Relaxed structures from a DFT study of InMe3 adsorbed on bare Si(111), with adatoms and rest atoms (2×2)

They can include metastable forms and reference structures, such as a clean host or a free molecule. Learned potentials proposed many of the starting structures, and made any amorphous part.

A slab (C3H21InSi75), relaxed in r2SCAN+rVV10 with the first 36 atoms held:
100
Lattice="13.3149 0 0 -6.6574 11.531 0 0 0 31" pbc="T T F"
H 2.221 0.004 5
H 8.894 0.004 5.002
H 5.543 1.939 5.002
H 12.199 1.91 5.002
H 2.236 3.848 5.002
H 8.879 3.847 5
H -1.115 5.782 5.002
H 5.541 5.754 5.002
H -4.421 7.691 5.002
H 2.221 7.691 5
H -1.116 9.598 5.002
H 5.543 9.626 5.002
Si 2.219 0 6.497
Si 8.877 0 6.497
Si -1.11 1.922 6.497
Si 5.548 1.922 6.497
Si 2.219 3.844 6.497
Si 8.877 3.844 6.497
Si -1.11 5.766 6.497
Si 5.548 5.766 6.497
Si -4.438 7.687 6.497
Si 2.219 7.687 6.497
Si -1.11 9.609 6.497
Si 5.548 9.609 6.497
Si 0 0 7.282
Si 6.657 0 7.282
Si 3.329 1.922 7.282
Si 9.986 1.922 7.282
Si 0 3.844 7.282
Si 6.657 3.844 7.282
Si -3.329 5.766 7.282
Si 3.329 5.766 7.282
Si 0 7.687 7.282
Si 6.657 7.687 7.282
Si -3.329 9.609 7.282
Si 3.329 9.609 7.282
Si 0.066 0.002 9.624
Si 3.296 1.867 9.624
Si 9.952 1.986 9.628
Si 6.729 3.846 9.628
Si 9.951 5.706 9.628
Si 3.294 5.829 9.628
Si 0.072 7.691 9.628
Si 3.294 9.549 9.627
Si -3.361 9.669 9.624
Si 6.667 0.003 9.663
Si -0.004 3.854 9.663
Si 6.654 7.682 9.663
Si 11.093 0.002 10.072
Si 4.44 3.848 10.072
Si -2.217 7.687 10.072
Si 4.462 0.003 10.498
Si 1.098 1.944 10.497
Si 7.761 1.912 10.523
Si -2.204 3.846 10.523
Si 1.103 5.756 10.522
Si 7.76 5.78 10.523
Si 4.454 7.689 10.522
Si 1.103 9.624 10.522
Si 7.756 9.592 10.498
Si 11.092 0.009 12.34
Si 4.447 3.854 12.339
Si -2.216 7.688 12.339
Si 4.351 0.004 12.89
Si 1.155 1.851 12.889
Si 7.843 2.049 12.93
Si 10.952 3.85 12.93
Si 7.84 5.641 12.93
Si 1.181 5.897 12.928
Si 4.295 7.688 12.928
Si 1.188 9.49 12.928
Si -5.503 9.688 12.892
Si 8.988 0.004 13.462
Si 12.143 1.834 13.465
Si 5.501 2.027 13.464
Si 2.335 3.858 13.457
Si 5.496 5.675 13.461
Si -1.163 5.864 13.459
Si -4.324 7.68 13.464
Si -1.155 9.511 13.459
Si 5.483 9.706 13.459
Si 2.219 0.004 13.842
Si 8.878 3.846 14.041
Si 2.221 7.691 14.039
Si 11.105 0.002 14.745
Si 4.437 3.84 14.743
Si -2.221 7.697 14.744
H 1.155 2.572 16.24
H 7.214 9.336 16.234
H -1.683 11.233 16.2
In 2.226 0.015 16.588
C 4.385 0.203 16.973
H 4.694 1.249 17.012
H -0.071 1.55 17.006
C 0.993 1.794 16.991
H -4.601 8.792 17.003
C -5.349 9.587 16.988
H -2.023 11.269 17.93
H 1.26 2.214 17.963
H 7.466 9.602 17.96

A slab (C3H21InSi75), relaxed in r2SCAN+rVV10 with the first 36 atoms held:
100
Lattice="13.3149 0 0 -6.6574 11.531 0 0 0 31" pbc="T T F"
H 2.221 0.004 5
H 8.894 0.004 5.002
H 5.543 1.939 5.002
H 12.199 1.91 5.002
H 2.236 3.848 5.002
H 8.879 3.847 5
H -1.115 5.782 5.002
H 5.541 5.754 5.002
H -4.421 7.691 5.002
H 2.221 7.691 5
H -1.116 9.598 5.002
H 5.543 9.626 5.002
Si 2.219 0 6.497
Si 8.877 0 6.497
Si -1.11 1.922 6.497
Si 5.548 1.922 6.497
Si 2.219 3.844 6.497
Si 8.877 3.844 6.497
Si -1.11 5.766 6.497
Si 5.548 5.766 6.497
Si -4.438 7.687 6.497
Si 2.219 7.687 6.497
Si -1.11 9.609 6.497
Si 5.548 9.609 6.497
Si 0 0 7.282
Si 6.657 0 7.282
Si 3.329 1.922 7.282
Si 9.986 1.922 7.282
Si 0 3.844 7.282
Si 6.657 3.844 7.282
Si -3.329 5.766 7.282
Si 3.329 5.766 7.282
Si 0 7.687 7.282
Si 6.657 7.687 7.282
Si -3.329 9.609 7.282
Si 3.329 9.609 7.282
Si 0.06 0.002 9.616
Si 3.282 1.862 9.633
Si 9.957 1.975 9.616
Si 6.733 3.838 9.633
Si 9.956 5.696 9.633
Si 3.304 5.827 9.629
Si 0.064 7.697 9.629
Si 3.304 9.568 9.608
Si -3.373 9.672 9.633
Si 6.652 0.019 9.662
Si -0.007 3.833 9.67
Si 6.675 7.693 9.663
Si 11.098 0.005 10.075
Si 4.441 3.839 10.072
Si -2.226 7.688 10.071
Si 4.451 0.002 10.52
Si 1.093 1.929 10.536
Si 7.771 1.908 10.534
Si -2.206 3.834 10.536
Si 1.1 5.751 10.491
Si 7.761 5.778 10.521
Si 4.468 7.701 10.484
Si 1.105 9.643 10.482
Si 7.752 9.606 10.534
Si 11.096 0.003 12.303
Si 4.441 3.836 12.346
Si -2.23 7.687 12.345
Si 4.287 0.007 12.929
Si 1.133 1.78 12.946
Si 7.858 2.019 12.944
Si 10.96 3.794 12.946
Si 7.847 5.639 12.93
Si 1.12 5.787 12.897
Si 4.421 7.727 12.875
Si 1.15 9.615 12.872
Si -5.512 9.738 12.945
Si 9.084 0.021 13.537
Si 12.101 1.744 13.533
Si 5.51 2.009 13.453
Si 2.331 3.798 13.47
Si 5.501 5.665 13.46
Si -1.207 5.841 13.469
Si -4.346 7.699 13.454
Si -1.176 9.52 13.457
Si 5.46 9.801 13.539
Si 2.223 7.699 13.66
Si 8.875 3.837 14.036
Si -4.445 11.528 14.036
Si 4.448 3.837 14.746
Si -2.231 7.694 14.745
Si 11.098 0.008 14.969
In 2.524 8.271 16.172
H 0.695 10.293 16.445
H 5.188 7.736 16.501
C 11.119 0.056 16.85
C 1.012 9.5 17.123
H 12.153 0.07 17.203
H 10.616 0.961 17.196
C 4.329 7.586 17.157
H 3.959 10.723 17.291
H 4.245 6.517 17.363
H 0.14 8.884 17.352
H 1.386 9.94 18.047
H 4.493 8.117 18.095

A slab (C3H21InSi75), relaxed in r2SCAN+rVV10 with the first 36 atoms held:
100
Lattice="13.3149 0 0 -6.6574 11.531 0 0 0 31" pbc="T T F"
H 2.221 0.004 5
H 8.894 0.004 5.002
H 5.543 1.939 5.002
H 12.199 1.91 5.002
H 2.236 3.848 5.002
H 8.879 3.847 5
H -1.115 5.782 5.002
H 5.541 5.754 5.002
H -4.421 7.691 5.002
H 2.221 7.691 5
H -1.116 9.598 5.002
H 5.543 9.626 5.002
Si 2.219 0 6.497
Si 8.877 0 6.497
Si -1.11 1.922 6.497
Si 5.548 1.922 6.497
Si 2.219 3.844 6.497
Si 8.877 3.844 6.497
Si -1.11 5.766 6.497
Si 5.548 5.766 6.497
Si -4.438 7.687 6.497
Si 2.219 7.687 6.497
Si -1.11 9.609 6.497
Si 5.548 9.609 6.497
Si 0 0 7.282
Si 6.657 0 7.282
Si 3.329 1.922 7.282
Si 9.986 1.922 7.282
Si 0 3.844 7.282
Si 6.657 3.844 7.282
Si -3.329 5.766 7.282
Si 3.329 5.766 7.282
Si 0 7.687 7.282
Si 6.657 7.687 7.282
Si -3.329 9.609 7.282
Si 3.329 9.609 7.282
Si 6.652 0.003 9.643
Si 3.278 1.875 9.61
Si 9.956 1.986 9.62
Si 6.726 3.842 9.616
Si 9.977 5.749 9.636
Si 3.27 5.819 9.64
Si 0.024 7.678 9.631
Si -3.353 9.638 9.631
Si 3.309 9.555 9.612
Si -6.571 11.509 9.644
Si -0.005 3.829 9.675
Si 6.671 7.685 9.665
Si 11.104 0.004 10.062
Si 4.437 3.842 10.058
Si -2.216 7.706 10.276
Si 4.436 0.019 10.443
Si 1.113 9.616 10.437
Si 1.103 1.922 10.542
Si 7.759 1.901 10.486
Si -2.212 3.851 10.499
Si 1.065 5.751 10.542
Si 7.765 5.766 10.485
Si 4.457 7.683 10.483
Si 7.778 9.573 10.565
Si 11.177 0.039 12.334
Si 4.425 3.903 12.33
Si -2.176 7.787 12.555
Si 4.339 0.073 12.802
Si 1.168 9.639 12.802
Si 7.838 2.046 12.878
Si 10.963 3.856 12.883
Si 7.848 5.641 12.861
Si 4.401 7.708 12.882
Si 1.215 1.772 12.966
Si 1.034 5.776 12.973
Si -5.434 9.635 13.001
Si 9.041 0.046 13.42
Si 12.183 1.866 13.449
Si 5.501 2.05 13.398
Si 5.527 5.673 13.444
Si 2.348 3.828 13.485
Si -1.089 9.718 13.475
Si 5.529 9.743 13.475
Si -1.321 5.877 13.647
Si -4.29 7.57 13.612
Si 2.186 7.707 13.664
Si 8.87 3.829 13.949
Si -4.344 11.476 13.998
Si 11.099 0.04 14.733
Si 4.481 3.83 14.729
Si -2.757 6.875 15.411
C 2.179 7.784 15.553
H 1.151 7.73 15.925
H 2.63 8.713 15.908
In -1.798 9.237 15.906
H 2.734 6.944 15.976
H 9.508 4.927 16.593
C -3.34 5.864 16.895
H -2.489 5.646 17.544
H 9.254 6.452 17.467
H -1.88 11.445 17.479
C -1.578 10.422 17.697
H -0.528 10.419 17.995
H -2.184 10.023 18.508

A slab (C3H21InSi75), relaxed in r2SCAN+rVV10 with the first 36 atoms held:
100
Lattice="13.3149 0 0 -6.6574 11.531 0 0 0 31" pbc="T T F"
H 2.221 0.004 5
H 8.894 0.004 5.002
H 5.543 1.939 5.002
H 12.199 1.91 5.002
H 2.236 3.848 5.002
H 8.879 3.847 5
H -1.115 5.782 5.002
H 5.541 5.754 5.002
H -4.421 7.691 5.002
H 2.221 7.691 5
H -1.116 9.598 5.002
H 5.543 9.626 5.002
Si 2.219 0 6.497
Si 8.877 0 6.497
Si -1.11 1.922 6.497
Si 5.548 1.922 6.497
Si 2.219 3.844 6.497
Si 8.877 3.844 6.497
Si -1.11 5.766 6.497
Si 5.548 5.766 6.497
Si -4.438 7.687 6.497
Si 2.219 7.687 6.497
Si -1.11 9.609 6.497
Si 5.548 9.609 6.497
Si 0 0 7.282
Si 6.657 0 7.282
Si 3.329 1.922 7.282
Si 9.986 1.922 7.282
Si 0 3.844 7.282
Si 6.657 3.844 7.282
Si -3.329 5.766 7.282
Si 3.329 5.766 7.282
Si 0 7.687 7.282
Si 6.657 7.687 7.282
Si -3.329 9.609 7.282
Si 3.329 9.609 7.282
Si 0.085 0.021 9.639
Si 9.948 1.976 9.618
Si 0.001 3.811 9.632
Si 9.95 5.711 9.613
Si 3.34 5.759 9.633
Si 0.055 7.718 9.595
Si 3.294 9.557 9.617
Si -3.371 9.674 9.622
Si 3.324 1.919 9.664
Si 6.648 3.846 9.654
Si 6.665 7.697 9.655
Si -0.002 11.514 9.677
Si 11.104 0.003 10.062
Si -2.224 7.69 10.057
Si 1.085 5.762 10.313
Si 4.446 7.688 10.442
Si 4.44 0 10.497
Si 7.752 1.916 10.47
Si -2.2 3.845 10.469
Si 4.433 3.838 10.458
Si 7.757 5.77 10.471
Si 7.757 9.605 10.527
Si 1.124 1.948 10.561
Si 1.119 9.604 10.551
Si -2.234 7.719 12.328
Si 4.457 11.522 12.337
Si 1.08 5.784 12.627
Si 7.777 1.906 12.848
Si 4.429 3.875 12.806
Si 7.797 5.79 12.848
Si 4.417 7.667 12.803
Si 11.057 3.842 12.863
Si -5.466 9.781 12.94
Si -2.334 11.51 12.878
Si 1.183 1.906 12.988
Si 1.168 9.459 12.995
Si -1.153 5.889 13.42
Si 5.506 9.705 13.427
Si 12.165 1.806 13.455
Si -4.309 7.744 13.45
Si -1.176 9.506 13.468
Si 2.366 11.489 13.48
Si 5.521 1.893 13.61
Si 8.856 3.846 13.644
Si 2.191 4.007 13.657
Si 5.577 5.778 13.652
Si 2.243 7.465 13.729
Si 2.248 0.055 14.011
Si -2.209 7.678 14.736
Si 4.462 11.515 14.743
C 5.499 1.924 15.501
C 8.897 3.875 15.532
Si 1.875 5.651 15.485
H 6.082 1.097 15.914
H 4.471 1.827 15.858
H 5.911 2.861 15.881
H 9.249 2.921 15.929
H 7.902 4.074 15.936
H 9.569 4.663 15.88
In 4.323 6.358 15.921
H 5.964 8.445 16.59
C 5.271 7.851 17.186
H 4.52 8.501 17.634
H 5.826 7.35 17.98

The free adsorbate (C3H9In), relaxed in r2SCAN+rVV10:
13
C3H9In
In -0.001 -0.001 -0.014
C 2.159 0.194 -0.007
H 2.602 -0.447 -0.771
H 2.552 -0.129 0.959
H 2.475 1.222 -0.18
C -1.248 1.774 0.011
H -0.969 2.441 -0.806
H -1.095 2.32 0.944
H -2.305 1.529 -0.079
C -0.912 -1.969 -0.019
H -1.678 -2.031 -0.793
H -0.177 -2.756 -0.184
H -1.402 -2.149 0.94

A slab (H12Si75), relaxed in r2SCAN+rVV10 with the first 36 atoms held:
87
Lattice="13.3149 0 0 -6.6574 11.531 0 0 0 27" pbc="T T F"
H 2.221 0.004 5
H 8.894 0.004 5.002
H 5.543 1.939 5.002
H 12.199 1.91 5.002
H 2.236 3.848 5.002
H 8.879 3.847 5
H -1.115 5.782 5.002
H 5.541 5.754 5.002
H -4.421 7.691 5.002
H 2.221 7.691 5
H -1.116 9.598 5.002
H 5.543 9.626 5.002
Si 2.219 0 6.497
Si 8.877 0 6.497
Si -1.11 1.922 6.497
Si 5.548 1.922 6.497
Si 2.219 3.844 6.497
Si 8.877 3.844 6.497
Si -1.11 5.766 6.497
Si 5.548 5.766 6.497
Si -4.438 7.687 6.497
Si 2.219 7.687 6.497
Si -1.11 9.609 6.497
Si 5.548 9.609 6.497
Si 0 0 7.282
Si 6.657 0 7.282
Si 3.329 1.922 7.282
Si 9.986 1.922 7.282
Si 0 3.844 7.282
Si 6.657 3.844 7.282
Si -3.329 5.766 7.282
Si 3.329 5.766 7.282
Si 0 7.687 7.282
Si 6.657 7.687 7.282
Si -3.329 9.609 7.282
Si 3.329 9.609 7.282
Si 9.964 1.991 9.629
Si -0.035 3.779 9.615
Si 9.942 5.701 9.619
Si 3.383 5.771 9.638
Si 0.03 7.744 9.587
Si -3.365 9.649 9.634
Si 3.299 9.551 9.62
Si -6.58 11.529 9.62
Si 6.658 0.006 9.667
Si 3.328 1.929 9.665
Si 6.666 3.861 9.669
Si 6.663 7.684 9.665
Si 11.102 0.003 10.057
Si 1.09 5.748 10.129
Si -2.23 7.66 10.124
Si 4.443 0.01 10.477
Si 1.114 1.925 10.506
Si 7.759 1.928 10.482
Si 4.453 3.833 10.49
Si -2.202 3.86 10.527
Si 7.766 5.777 10.524
Si 4.45 7.697 10.506
Si 1.111 9.626 10.516
Si 7.755 9.598 10.518
Si 4.445 11.518 12.328
Si 1.11 5.805 12.402
Si -2.16 7.728 12.395
Si 1.121 1.861 12.9
Si 7.908 2.029 12.898
Si 11 3.871 12.938
Si 4.478 4.028 12.908
Si 7.803 5.73 12.9
Si 4.492 7.612 12.901
Si 1.121 9.517 12.932
Si -5.453 9.764 12.918
Si -2.359 11.5 12.886
Si 5.56 1.932 13.127
Si 12.124 1.826 13.434
Si -4.308 7.718 13.431
Si 5.508 9.715 13.448
Si 2.141 3.955 13.457
Si 2.218 7.519 13.53
Si -1.184 9.532 13.52
Si 2.363 11.505 13.465
Si -1.055 5.853 13.579
Si 5.653 5.835 13.938
Si 2.219 0.073 14.002
Si 8.885 3.911 13.971
Si 11.121 0.002 14.738
Si -2.284 7.718 14.822
Si 1.161 5.713 14.857
